| Crystal | System | Functional | Remark | Result |
|---|---|---|---|---|
| gaseous Co(SiCl3)(CO)4 | name: tetracarbonyl(trichlorosilyl)cobalt | binary-encounter-Bethe (BEB) theory on G0W0 levels//ωB97X-D3(BJ) | not checked against measurements | total electron-impact ionization cross section Q$_{ion}$(70 eV) 26.4 Å²; total electron-impact ionization cross section Q$_{ion}$(100 eV) 26.7 Å²; total electron-impact ionization cross section Q$_{ion}$(200 eV) 22.6 Å²; total electron-impact ionization cross section Q$_{ion}$(500 eV) 14.1 Å²; total electron-impact ionization cross section Q$_{ion}$(1000 eV) 8.74 Å² |
| H-terminated diamond(111), with one H on each top C atom | ordered monolayer of the alkyne C14H26 (C-H* + R-C≡CH → C-CH=CHR*, R = dodecyl), 5.21 molecules per square nanometre, with 2 in the computational cell | BEEF-vdW on rev-vdW-DF2 geometries | this kind of calculation missed its lab check; such changes were mostly too negative | work function shift relative to the uncoated surface, from the vacuum potential step in the absence of band bending -0.39 eV |
| Br added to a threefold-coordinated C atom (bonded to three Si) near the interface of SiO$_2$ with the polar surfaces of 4H-SiC | depth 0.9 Å in the 4H-SiC, SiO$_2$ on C-face (000$\bar{1}$), interface 2 | HSE06 | one site in one model; shallow levels aren't counted; a lower structure may be missing; its depth differs with its charge | thermodynamically stable charge state with E$_F$ at the 4H-SiC valence band maximum 1 e; defect charge state with the Fermi level at the conduction band edge of 4H-SiC 0.00 e |
| shorted metal-ferroelectric-metal structure of Pca2_1 Hf$_{0.5}$Zr$_{0.5}$O$_2$(001) with Ti-terminated TiN(111) as top and bottom electrodes | 8 cation planes thick, ordered alloy, rock-salt TiN strained to fit the film, abrupt single-domain model, polarization counted from cubic fluorite, with Ru in place of the metal of the electrode's first plane at its top interface, at the top electrode | r2SCAN+rVV10 | this method missed its lab check; includes any change in the interface's bonding | change in electron barrier height on polarisation reversal (pointing away from the electrode minus towards it) -1.34 eV; effective screening length of the metal–ferroelectric interface -0.103 Å |